{"compound": "HgBeTe2", "space_group": "Pna21", "method": "r2SCAN+rVV10", "maximum phonon wavenumber [1/cm]": 467, "frequency of the uppermost LO branch as q → 0 [1/cm]": 465, "average phonon frequency [1/cm]": 178, "Debye temperature ΘD based on the mean phonon frequency ⟨ω⟩ [K]": 341, "largest frequency gap in the phonon band structure [1/cm]": 246, "zero-point energy [meV atom⁻¹]": 33.1}
{"compound": "BaS2F10", "space_group": "C2/c, monoclinic", "method": "r2SCAN+rVV10", "vibrational free energy at 50 K [meV atom⁻¹]": 57, "vibrational free energy at 100 K [meV atom⁻¹]": 54, "vibrational free energy at 200 K [meV atom⁻¹]": 39, "vibrational free energy at 298 K [meV atom⁻¹]": 16, "vibrational free energy at 600 K [meV atom⁻¹]": -91, "vibrational free energy at 1000 K [meV atom⁻¹]": -289}
{"compound": "Sr3MnAs3", "space_group": "Pnma", "system": "at 600 K", "method": "r2SCAN+rVV10", "remark": "metallic, and in good metals electrons carry most of the heat; the lattice part leaves out scattering by electrons, so may be too high", "lattice thermal conductivity κL of an individual 100 nm crystallite along the a axis [W/(m·K)]": 0.49, "intragrain lattice thermal conductivity along b for a grain size of 100 nm [W/(m·K)]": 1.1, "κL along c in a single 100 nm grain [W/(m·K)]": 0.62}
{"compound": "Tl3Cu3Ta2S8", "space_group": "C2", "method": "r2SCAN and r2SCAN+rVV10", "high-frequency dielectric constant": 6.42, "ε_ionic": 9.91, "refractive index": 2.53, "optical anisotropy Δn": 0.157, "below-bandgap Fresnel reflectance": 0.188, "electronic polarizability [Å³ per formula unit]": 58.6}
{"compound": "strontium dodecahydro-closo-dodecaborate (SrB12H12)", "space_group": "P31c, trigonal", "method": "DFT-r2SCAN", "mean on-site interatomic force constant (IFC) for Sr [N/m]": 62, "mean on-site interatomic force constant (IFC) for B [N/m]": 447, "mean on-site interatomic force constant (IFC) for H [N/m]": 152}
{"compound": "monoclinic samarium molybdate", "method": "DFT-r2SCAN", "average longitudinal optical (LO) phonon energy [meV]": 57}
{"compound": "KBiSO4Cl2", "space_group": "P212121, orthorhombic", "method": "DFT-r2SCAN", "remark": "signs depend on the cell's orientation", "piezoelectric strain coefficient d14 [pC/N]": -5.0, "piezoelectric strain coefficient d25 [pC/N]": 12.1, "piezoelectric strain coefficient d36 [pC/N]": 16.0}
{"compound": "RhLa2Si3", "space_group": "P6/mmm, hexagonal", "method": "DFT-r2SCAN", "λ": 0.30, "Σλ_ν/λ for the three lowest phonon branches (ν = 1–3) [%]": 15, "superconducting critical temperature Tc [K]": 0.00, "Tc^aniso [K]": 0.00, "renormalized Sommerfeld coefficient γ0(1 + λep) [mJ/(K² mol of formula units)]": 5.8, "DOS at EF summed over both spin channels [per eV per atom]": 0.32}